Calculated properties

At the r²SCAN+rVV10 level, a neutral Cr vacancy (VCr) (next to 3 Cr, 5 Mo and 6 W) in CrMoW [P3m1, #156] (36-atom supercell, referenced to the pure elements) (remark: doubtful: it includes the strain energy of another functional's geometry) shows a ΔEf of 2.93 eV.
At the r²SCAN level, InY3Mg2 [P-3m1, #164] shows an a-axis length of 5.346 Å, a unit cell dimension c of 6.557 Å, a ρ of 4.401 g/cm3, an average nearest-neighbour interatomic distance of 3.218 Å and a minimum distance between any two atoms of 3.199 Å.
At the PET-MAD-S 1.6 (machine-learned potential) level, Ag substituting for Rh (8-fold site) in Rh3NiZn4 [P4/mmm] (1 in 12) shows a ΔE_sub of 0.22 eV.
At the r²SCAN level, GaNiF6(10-10) [R-3, #148] (5.6 Å thick film) shows an electron affinity χ of 8.33 eV.